According to rev-vdW-DF2 on r²SCAN+rVV10 geometries, a single oxygen atom on a pristine suspended single-layer 1H-WSe2 membrane (remark: r2SCAN+rVV10 missed the one such barrier measured; a lower site may be missing; a trap on the path costs more to leave; the highest hop lies on one face, not in the crossing; partly strain, at r2SCAN+rVV10's lattice constant) has a permeation barrier across the sheet relative to the landing site of 1.46 eV.
At the HSE06+rVV10 on r²SCAN+rVV10 geometries level, isolated Y atom on substrate-free 1T-HfSe2 single layer with a cross-layer Se vacancy pair on nearest-neighbour top and bottom sites (remark: not checked against measurements; may not be converged; the empty opening is metastable) shows a through-sheet diffusion barrier from where the atom lands of 1.31 eV and a penetration barrier through the sheet from the most stable site of 1.30 eV.
At the r²SCAN+rVV10 level, one Ga atom on free-standing monolayer 1H-MoS2 with O in place of both S atoms of one column (remark: not checked against measurements) shows a through-sheet diffusion barrier from where the atom lands of 4.95 eV.
At the RPBE-D3(0) on r²SCAN+rVV10 geometries level, one B guest atom on free-standing monolayer h-BN containing a four-atom pore (one N site and its three neighbours) with 6 rim O substituents (remark: r2SCAN+rVV10 missed the one such barrier measured; the top is that of leaving the landing site, not of the opening itself; changing places with one of the sheet's atoms may be far easier; partly strain, at r2SCAN+rVV10's lattice constant) shows a permeation barrier across the sheet relative to the landing site of 2.43 eV, an energy of the penetration transition state with respect to the isolated atom of -0.02 eV and a relative energy of the penetration transition state, pristine-sheet adatom reference of 0.55 eV.